Computed values

Q: What does r²SCAN+rVV10 on rescaled r²SCAN geometries give for O at a vacancy trap on the Ta sublattice of TaB2 (space group P6/mmm) (remark: not checked against measurements; the real crystal is probably full of vacancies, unlike this ideal one)?
A: The log10 of the vacancies per host atom needed to trap half of the O (100 °C) is -14.0, the log10 of the vacancies per host atom needed to trap half of the O (400 °C) is -8.1 and the log10 of the vacancies per host atom needed to trap half of the O (800 °C) is -5.5.

Q: What does r2SCAN meta-GGA give for the bound O–vacancy pair, with the vacancy on the V site, in VC (space group Fm-3m) (remark: not checked against measurements; run without spin, though r2SCAN would give the crystal moments; the lone vacancy reconstructs, with host C displaced off the lattice sites)?
A: The log10 of the vacancies per host atom needed to trap half of the O (100 °C) is -48.9, the log10 of the vacancies per host atom needed to trap half of the O (400 °C) is -26.8 and the log10 of the vacancies per host atom needed to trap half of the O (800 °C) is -16.5.

Q: What does RPBE on rescaled r²SCAN geometries give for O trapped at a vacancy of Si in TaSi2 (space group P6222) (remark: not checked against measurements)?
A: The log10 of the vacancies per host atom needed to trap half of the O (100 °C) is -22.8, the log10 of the vacancies per host atom needed to trap half of the O (400 °C) is -12.8 and the log10 of the vacancies per host atom needed to trap half of the O (800 °C) is -8.1.

Q: What does r²SCAN+rVV10 on rescaled r²SCAN geometries give for O at a vacancy trap on the W sublattice of W2C (space group P-31m) (remark: not checked against measurements)?
A: The log10 of the vacancies per host atom needed to trap half of the O (100 °C) is -19.0, the log10 of the vacancies per host atom needed to trap half of the O (400 °C) is -10.6 and the log10 of the vacancies per host atom needed to trap half of the O (800 °C) is -6.7.

Q: What does r2SCAN meta-GGA give for O at a vacancy trap on the Ti sublattice of Ti2AlN (space group P63/mmc) (remark: not checked against measurements)?
A: The log10 of the vacancies per host atom needed to trap half of the O (100 °C) is -3.2, the log10 of the vacancies per host atom needed to trap half of the O (400 °C) is -2.0 and the log10 of the vacancies per host atom needed to trap half of the O (800 °C) is -1.5.

Q: What does PBEsol on rescaled r²SCAN geometries give for O trapped at a vacancy of N in NbN (space group P-6m2) (remark: not checked against measurements)?
A: The log10 of the vacancies per host atom needed to trap half of the O (100 °C) is -83.7, the log10 of the vacancies per host atom needed to trap half of the O (400 °C) is -46.7 and the log10 of the vacancies per host atom needed to trap half of the O (800 °C) is -29.6.